Relaxed structures from a DFT study of N on C's site near the interface of SiO2 on the polar faces of 4H-SiC

They can include metastable forms and reference structures, such as a clean host or a free molecule. Learned potentials proposed many of the starting structures, and made any amorphous part.

A periodic cell (C90H8NO63Si120, net moment 1 μB), relaxed in HSE06:
282
Lattice="11.0972 0 0 -0.4268 11.089 0 -0.8096 0.6209 25.9901" pbc="T T T"
C 4.059 4.629 0.515
C 3.167 7.619 0.638
C 7.965 1.043 0.743
C 4.936 1.629 0.659
C 0.97 5.295 0.734
C 6.154 6.858 0.713
C 8.272 9.027 0.71
C 10.852 0.109 0.779
C 1.888 2.376 0.774
C 10.016 3.047 0.804
C 7.033 3.886 0.79
C 9.185 6.063 0.815
C 0.183 8.285 0.816
C 5.306 9.812 0.792
C 2.318 10.556 0.773
Si 3.629 2.892 1.245
Si 2.751 5.846 1.182
Si 5.736 5.124 1.303
Si 4.875 8.081 1.341
Si 7.034 10.322 1.281
Si 1.46 0.657 1.394
Si 6.598 2.171 1.363
Si 0.609 3.574 1.399
Si 8.738 4.315 1.401
Si -0.226 6.58 1.447
Si 7.853 7.317 1.356
Si 1.895 8.814 1.354
Si 9.981 9.495 1.386
Si 4.035 11.038 1.372
Si 9.634 1.361 1.51
C 2.751 5.836 3.134
C 6.595 2.146 3.247
C 3.622 2.892 3.172
C 5.728 5.106 3.203
C 7.876 7.314 3.238
C 4.877 8.067 3.224
C 1.906 8.799 3.24
C 7.035 10.308 3.198
C 1.47 0.663 3.271
C 9.603 1.383 3.343
C 0.622 3.604 3.275
C 8.737 4.352 3.272
C -0.22 6.566 3.298
C 10 9.516 3.265
C 4.036 11.031 3.25
Si 2.345 4.118 3.832
Si 4.448 6.336 3.828
Si 6.592 8.566 3.838
Si 6.172 0.423 3.867
Si 3.187 1.174 3.864
Si 0.212 1.89 3.928
Si 8.299 2.628 3.897
Si 5.31 3.381 3.851
Si 10.447 4.838 3.899
Si 7.439 5.59 3.858
Si 1.499 7.066 3.857
Si 9.582 7.799 3.892
Si 3.607 9.302 3.871
Si 0.619 10.019 3.885
Si 8.727 10.745 3.904
C 2.349 4.116 5.746
C 7.443 5.59 5.747
C 4.454 6.338 5.73
C 6.59 8.56 5.736
C 6.171 0.411 5.758
C 3.186 1.167 5.767
C 0.202 1.892 5.799
C 8.297 2.626 5.777
C 5.314 3.374 5.751
C 10.445 4.843 5.775
C 1.496 7.066 5.75
C 9.585 7.802 5.771
C 3.609 9.299 5.765
C 0.622 10.022 5.776
C 8.725 10.749 5.782
Si 1.481 0.661 6.403
Si 9.581 1.389 6.388
Si 6.586 2.131 6.38
Si 3.62 2.882 6.401
Si 0.642 3.622 6.387
Si 8.729 4.356 6.375
Si 5.731 5.108 6.36
Si 2.765 5.838 6.388
Si -0.215 6.574 6.371
Si 7.865 7.322 6.362
Si 4.886 8.061 6.372
Si 1.908 8.792 6.392
Si 10.011 9.525 6.4
Si 7.017 10.271 6.396
Si 4.039 11.021 6.393
C 5.727 5.109 8.239
C -0.212 6.579 8.243
C 7.862 7.329 8.235
C 1.479 0.664 8.287
C 9.58 1.387 8.257
C 6.583 2.119 8.266
C 3.628 2.869 8.316
C 0.65 3.623 8.261
C 8.732 4.353 8.251
C 2.762 5.835 8.282
C 4.887 8.058 8.265
C 1.909 8.793 8.28
C 10.012 9.531 8.281
C 7.016 10.274 8.284
C 4.038 11.016 8.294
Si 6.991 3.857 8.831
Si 9.163 6.113 8.823
Si 7.882 0.91 8.914
Si 4.901 1.631 8.946
Si 1.91 2.391 8.928
Si 10.043 3.102 8.855
Si 4.038 4.606 8.923
Si 1.052 5.345 8.914
Si 6.165 6.827 8.888
Si 3.189 7.561 8.923
Si 0.199 8.297 8.901
Si 8.299 9.04 8.901
Si 5.314 9.774 8.919
Si 2.33 10.52 8.911
Si -0.663 11.262 8.908
C 10.05 3.095 10.709
C 6.959 3.829 10.678
C 9.155 6.116 10.668
C 7.878 0.916 10.819
N 4.971 1.559 10.796
C 1.886 2.39 10.817
C 4.048 4.629 10.815
C 1.042 5.349 10.812
C 6.164 6.827 10.781
C 3.188 7.568 10.822
C 0.196 8.3 10.788
C 8.296 9.04 10.793
C 5.313 9.781 10.819
C 2.343 10.545 10.796
C -0.669 11.272 10.797
Si 8.725 4.344 11.085
Si 1.469 0.673 11.409
Si 6.597 2.145 11.423
Si 5.767 5.092 11.389
Si -0.261 6.561 11.395
Si 7.879 7.296 11.385
Si 1.904 8.805 11.415
Si 10.012 9.542 11.393
Si 7.024 10.273 11.436
Si 9.59 1.429 11.452
Si 0.62 3.634 11.477
Si 2.748 5.828 11.476
Si 4.895 8.054 11.461
Si 4.039 11.002 11.453
Si 3.395 3.094 11.633
C 8.724 4.342 12.806
C 1.469 0.683 13.264
C 6.593 2.173 13.341
C 5.804 5.084 13.263
C -0.292 6.532 13.296
C 7.894 7.269 13.278
C 1.872 8.808 13.284
C 10.01 9.558 13.259
C 7.015 10.281 13.322
C 9.572 1.452 13.424
C 0.539 3.627 13.417
C 2.779 5.885 13.374
C 4.917 8.062 13.398
C 4.022 11.003 13.366
C 3.572 2.928 13.518
Si 10.177 4.79 13.842
Si 7.623 5.437 13.786
Si 9.589 7.813 13.841
Si 8.341 2.881 13.851
Si 4.545 6.308 13.921
Si 1.414 7.086 13.899
Si 0.609 10.05 13.879
Si 8.723 10.775 13.922
Si 6.164 0.434 13.952
Si 3.157 1.149 13.962
Si 0.213 1.879 13.994
Si 5.342 3.416 13.96
Si 2.222 4.215 14.026
Si 6.66 8.528 13.954
Si 3.551 9.222 14.014
C 8.692 4.403 15.121
H 1.237 7.182 15.343
O 4.803 6.17 15.545
O 9.53 7.944 15.47
O 0.653 10.21 15.524
O 6.057 0.463 15.568
O 2.949 0.999 15.588
O 5.532 3.635 15.585
O 6.986 8.566 15.583
O 3.328 8.963 15.635
O 8.729 10.514 15.552
O 0.424 1.656 15.651
O 1.932 4.526 15.65
Si 8.482 9.005 16.119
Si 1.518 0.536 16.214
H 8.668 4.435 16.206
Si 5.177 4.917 16.509
Si 6.21 0.764 17.134
H 10.394 1.778 17.085
Si 2.38 5.153 17.077
O 2.448 6.768 17.075
Si 3.075 8.263 17.095
O 7.441 1.786 17.32
O 3.857 4.566 17.368
O 4.877 1.475 17.734
O 6.25 5.284 17.653
O 8.746 8.95 17.686
O 4.53 8.207 17.779
O 6.059 10.422 17.85
O 1.208 11.495 17.815
O 10.008 1.559 17.942
O 2.079 9.109 18.05
O 1.504 4.622 18.33
Si 8.598 2.165 18.381
O 8.7 3.786 18.511
Si 5.569 9.086 18.628
O 8.931 6.485 18.708
Si 8.379 7.994 18.93
Si 1.47 10.323 18.931
O 6.769 8.087 19.036
Si 4.534 2.228 19.131
Si 5.857 5.048 19.245
O 2.973 2.616 19.261
O 5.458 3.497 19.41
Si 8.676 5.08 19.486
Si 1.877 3.728 19.642
H 4.808 5.947 19.716
O 0.065 10.014 19.653
O 8.17 1.464 19.776
O 4.856 9.573 19.978
O 7.2 5.237 20.129
O 0.518 3.028 20.176
O 2.502 10.664 20.154
O 4.942 1.176 20.276
O 9.039 8.598 20.258
O 9.765 4.859 20.651
Si 4.05 10.777 20.661
Si 10.086 9.688 20.812
O 2.435 4.658 20.877
Si 8.673 1.167 21.275
Si -0.522 3.607 21.285
O 9.246 10.979 21.306
O 9.542 2.462 21.73
O 1.058 6.698 21.766
O -0.245 9.01 22.069
O 7.35 0.939 22.202
Si 1.655 5.245 22.176
O 4.516 10.691 22.211
O 0.409 4.221 22.482
Si 0.196 7.634 22.764
Si 5.625 11.53 23.06
O 9.976 6.788 23.225
O 2.532 5.491 23.514
O 5.227 1.567 23.845
O 1.146 7.921 24.049
O 8.835 4.458 24.13
O 4.119 3.696 24.244
O 9.759 2.029 24.338
O 5.073 5.991 24.326
O 3.933 8.182 24.287
O 6.674 8.244 24.304
O 6.166 10.648 24.288
O 2.63 1.579 24.385
O 2.382 10.115 24.354
O 8.711 10.376 24.359
O 0.001 11.247 24.354
Si 9.595 5.873 24.493
Si 3.678 5.17 24.617
Si 4.083 2.2 24.764
Si 5.315 7.512 24.837
Si 2.438 8.56 24.779
Si 7.312 9.673 24.846
Si 1.5 11.32 24.922
Si 9.633 11.627 24.907
Si 8.8 3.119 25.07
O -0.095 5.664 25.313
O 7.45 2.14 25.359
O 8.557 6.759 25.374
H 0.996 3.006 25.671
H 6.253 4.494 25.686
H -0.645 8.86 25.712
H 4.466 10.445 25.689

A periodic cell (C90H8NO63Si120, charge -1), relaxed in HSE06:
282
Lattice="11.0972 0 0 -0.4268 11.089 0 -0.8096 0.6209 25.9901" pbc="T T T"
C 4.06 4.636 0.506
C 4.934 1.634 0.648
C 3.169 7.625 0.634
C 7.964 1.046 0.731
C 0.971 5.299 0.734
C 6.159 6.866 0.7
C 8.278 9.026 0.701
C 10.847 0.109 0.766
C 1.886 2.381 0.762
C 10.016 3.051 0.797
C 7.035 3.891 0.778
C 9.186 6.066 0.814
C 0.184 8.286 0.813
C 5.306 9.816 0.78
C 2.317 10.559 0.761
Si 3.626 2.897 1.242
Si 2.753 5.852 1.185
Si 5.74 5.133 1.296
Si 4.879 8.087 1.34
Si 7.037 10.323 1.272
Si 1.455 0.66 1.382
Si 6.599 2.176 1.356
Si 0.608 3.577 1.4
Si 8.738 4.319 1.403
Si 7.856 7.32 1.358
Si 1.895 8.818 1.355
Si 9.983 9.497 1.387
Si 4.035 11.042 1.367
Si 9.631 1.362 1.507
Si -0.224 6.582 1.451
C 2.753 5.844 3.127
C 1.46 0.664 3.248
C 6.596 2.152 3.23
C 3.62 2.9 3.156
C 5.731 5.119 3.182
C 7.878 7.319 3.237
C 4.881 8.073 3.216
C 1.906 8.805 3.235
C 7.041 10.307 3.177
C 4.035 11.036 3.235
C 9.602 1.385 3.335
C 0.619 3.606 3.269
C 8.737 4.357 3.267
C -0.219 6.569 3.3
C 10 9.518 3.263
Si 3.175 1.176 3.847
Si 5.313 3.396 3.834
Si 2.343 4.125 3.835
Si 4.451 6.343 3.828
Si 6.594 8.573 3.839
Si 6.178 0.423 3.852
Si 0.21 1.892 3.928
Si 8.299 2.631 3.9
Si 10.446 4.84 3.905
Si 7.438 5.593 3.859
Si 1.502 7.072 3.862
Si 9.583 7.802 3.896
Si 3.609 9.308 3.876
Si 0.621 10.026 3.885
Si 8.725 10.749 3.904
C 6.199 0.392 5.716
C 3.144 1.162 5.717
C 5.324 3.416 5.705
C 2.354 4.119 5.727
C 7.446 5.596 5.75
C 4.457 6.35 5.731
C 6.595 8.561 5.737
C 0.196 1.895 5.8
C 8.289 2.628 5.763
C 10.444 4.846 5.781
C 1.499 7.074 5.755
C 9.588 7.805 5.776
C 3.614 9.317 5.751
C 0.622 10.026 5.778
C 8.729 10.751 5.782
Si 1.482 0.668 6.397
Si 9.567 1.401 6.385
Si 6.522 2.119 6.378
Si 3.667 2.84 6.39
Si 0.657 3.625 6.38
Si 8.722 4.346 6.374
Si 5.73 5.112 6.354
Si 2.769 5.83 6.381
Si -0.21 6.575 6.374
Si 7.866 7.325 6.364
Si 4.88 8.081 6.368
Si 1.925 8.807 6.388
Si 10.015 9.531 6.401
Si 7.017 10.277 6.389
Si 4.055 11.101 6.393
C 5.728 5.105 8.25
C 7.864 7.333 8.243
C 1.489 0.672 8.299
C 9.585 1.387 8.264
Si 4.888 1.651 8.261
C 6.667 2.146 8.257
C 3.562 2.938 8.288
C 0.643 3.627 8.266
C 8.732 4.361 8.26
C 2.764 5.848 8.287
C -0.208 6.582 8.253
C 4.893 8.061 8.272
C 1.907 8.8 8.287
C 10.014 9.535 8.289
C 7.014 10.283 8.293
C 4.021 10.946 8.289
Si 10.04 3.104 8.847
Si 6.995 3.852 8.845
Si 9.166 6.114 8.823
Si 7.879 0.923 8.923
Si 1.916 2.406 8.933
Si 4.031 4.605 8.926
Si 1.061 5.342 8.908
Si 6.163 6.827 8.886
Si 3.193 7.571 8.912
Si 0.203 8.301 8.898
Si 8.296 9.049 8.902
Si 5.305 9.785 8.929
Si 2.342 10.523 8.923
Si -0.656 11.269 8.906
C 10.058 3.089 10.716
C 6.959 3.83 10.704
C 9.16 6.114 10.677
C 7.847 0.927 10.842
C 1.936 2.397 10.848
C 4.052 4.582 10.842
C 1.058 5.338 10.824
C 6.164 6.838 10.792
C 3.198 7.563 10.827
C 0.201 8.3 10.795
C 8.296 9.046 10.803
C 5.305 9.816 10.843
C 2.344 10.548 10.821
C -0.675 11.277 10.806
Si 8.726 4.342 11.095
N 4.875 1.653 11.15
Si 1.468 0.675 11.42
Si 5.772 5.097 11.401
Si -0.254 6.559 11.393
Si 7.883 7.299 11.387
Si 1.909 8.805 11.422
Si 10.015 9.543 11.396
Si 9.574 1.428 11.458
Si 6.566 2.155 11.482
Si 3.626 2.876 11.536
Si 0.617 3.616 11.46
Si 2.771 5.831 11.457
Si 4.899 8.074 11.468
Si 7.021 10.28 11.45
Si 4.029 11.036 11.514
C 8.738 4.334 12.82
C 1.476 0.677 13.282
C 5.82 5.083 13.286
C -0.283 6.53 13.297
C 7.903 7.268 13.286
C 1.88 8.795 13.301
C 10.018 9.556 13.269
C 7.021 10.278 13.343
C 9.582 1.452 13.44
C 6.628 2.18 13.416
C 0.565 3.625 13.418
C 2.785 5.857 13.366
C 4.919 8.055 13.416
C 4.017 10.972 13.435
C 3.578 2.927 13.497
Si 10.196 4.792 13.842
Si 7.642 5.436 13.796
Si 9.598 7.812 13.845
Si 8.36 2.882 13.887
Si 4.554 6.299 13.928
Si 1.422 7.07 13.893
Si 0.618 10.043 13.89
Si 8.731 10.773 13.935
Si 6.171 0.427 13.985
Si 3.16 1.147 13.985
Si 0.223 1.872 13.999
Si 5.351 3.417 13.984
Si 6.666 8.523 13.964
Si 3.555 9.213 14.046
Si 2.245 4.197 14.054
C 8.731 4.413 15.137
H 1.264 7.139 15.342
O 9.542 7.938 15.479
O 0.665 10.208 15.539
O 6.065 0.429 15.604
O 2.945 1.025 15.615
O 5.515 3.637 15.616
O 4.78 6.167 15.563
O 6.994 8.554 15.598
O 8.739 10.507 15.568
O 0.419 1.654 15.664
O 1.98 4.492 15.671
O 3.32 8.934 15.665
Si 8.49 8.996 16.125
Si 1.518 0.539 16.226
H 8.719 4.459 16.222
Si 5.175 4.924 16.531
H 10.391 1.766 17.083
Si 2.389 5.139 17.102
O 2.429 6.753 17.11
Si 3.068 8.246 17.122
Si 6.214 0.75 17.16
O 7.444 1.777 17.337
O 3.869 4.579 17.418
O 6.255 5.29 17.672
O 8.745 8.94 17.695
O 4.881 1.468 17.752
O 4.525 8.188 17.808
O 1.209 11.49 17.829
O 10.014 1.561 17.948
O 6.056 10.413 17.891
O 2.077 9.099 18.078
O 1.496 4.591 18.335
Si 8.603 2.161 18.391
O 8.701 3.783 18.521
O 8.934 6.481 18.721
Si 5.563 9.072 18.655
Si 8.378 7.989 18.941
Si 1.469 10.321 18.945
Si 4.542 2.22 19.148
O 6.769 8.077 19.057
O 2.981 2.608 19.281
Si 5.863 5.042 19.263
O 5.468 3.489 19.426
Si 8.682 5.075 19.497
Si 1.877 3.714 19.656
H 4.817 5.938 19.744
O 0.062 10.016 19.664
O 8.176 1.46 19.784
O 4.843 9.553 20.003
O 7.208 5.229 20.145
O 0.523 3.011 20.193
O 2.5 10.666 20.169
O 4.95 1.164 20.289
O 9.039 8.597 20.268
O 9.778 4.853 20.654
Si 4.048 10.769 20.681
Si 10.086 9.687 20.825
O 2.432 4.659 20.877
Si 8.672 1.165 21.286
Si -0.517 3.601 21.299
O 9.245 10.978 21.314
O 9.539 2.462 21.736
O 1.05 6.696 21.762
O -0.243 9.008 22.075
O 7.345 0.939 22.203
Si 1.656 5.249 22.18
O 4.516 10.688 22.227
O 0.416 4.218 22.489
Si 0.196 7.63 22.771
Si 5.624 11.534 23.073
O 9.973 6.787 23.222
O 2.537 5.503 23.508
O 5.226 1.581 23.837
O 1.151 7.917 24.047
O 8.841 4.458 24.12
O 4.106 3.702 24.228
O 9.76 2.032 24.33
O 5.073 5.998 24.314
O 3.933 8.186 24.277
O 6.672 8.252 24.283
O 2.373 10.114 24.339
O 8.71 10.379 24.341
O 6.17 10.655 24.295
O -0.001 11.252 24.341
O 2.631 1.576 24.369
Si 9.592 5.875 24.496
Si 3.68 5.177 24.619
Si 4.077 2.208 24.762
Si 5.317 7.518 24.831
Si 2.441 8.564 24.781
Si 7.317 9.673 24.843
Si 1.498 11.321 24.916
Si 9.631 11.628 24.902
Si 8.802 3.121 25.069
O 7.452 2.143 25.345
O -0.096 5.676 25.31
O 8.549 6.759 25.369
H 0.991 3.015 25.659
H 6.262 4.501 25.675
H -0.647 8.86 25.709
H 4.464 10.445 25.678
